Simulation summary

AgCuCdSiSe4 (I-4) was studied in r2SCAN+rVV10, where its elastic shear modulus equals 19 GPa and its elastic modulus equals 51 GPa. Within r2SCAN+rVV10, CsYSe2 (R-3m) is found to have an elastic shear modulus of 24 GPa and an elastic modulus of 61 GPa. Within r²SCAN, shimazakiite-4O (calcium pyroborate) is found to have an elastic shear modulus of 42 GPa and an elastic modulus of 109 GPa. RbNaZnP2O7 (P2_1/c) was studied in r²SCAN, where its elastic shear modulus equals 23 GPa and its elastic modulus equals 58 GPa. CoAs (Pnma) was studied in r²SCAN, where its elastic shear modulus equals 87 GPa and its elastic modulus equals 220 GPa. Within r²SCAN, Gd2Te4O11 (C2/c) is found to have an elastic shear modulus of 39 GPa and an elastic modulus of 96 GPa. CoAl2F9 (P-3m1) was studied in r²SCAN, where its elastic shear modulus equals 60 GPa and its elastic modulus equals 155 GPa. Within r²SCAN, Hg3BeTe4 (I-42m) is found to have an elastic shear modulus of 18 GPa and an elastic modulus of 48 GPa. Within r²SCAN, Sc11Os4 (Fm-3m) is found to have an elastic shear modulus of 31 GPa and an elastic modulus of 84 GPa. Within r²SCAN, YNiAl4 (Cmcm) is found to have an elastic shear modulus of 67 GPa and an elastic modulus of 164 GPa. Ba15Hf16GeO48 (R3m) was studied in PBEsol, where its elastic shear modulus equals 98 GPa and its elastic modulus equals 244 GPa. Within r2SCAN+rVV10, Bi7NbAs8S24 (P1) is found to have an elastic shear modulus of 18 GPa and an elastic modulus of 47 GPa. Within PBEsol, Nb3NiSi3 (C2/m) is found to have an elastic shear modulus of 104 GPa and an elastic modulus of 267 GPa. Within r2SCAN+rVV10, Zr4CuO2 (Cmcm) is found to have an elastic shear modulus of 83 GPa and an elastic modulus of 216 GPa. Within r²SCAN, Ti4Rh4InSb3 (P-43m) is found to have an elastic shear modulus of 49 GPa and an elastic modulus of 131 GPa. AgGaSeS (Cc) was studied in r2SCAN+rVV10, where its elastic shear modulus equals 17 GPa and its elastic modulus equals 46 GPa.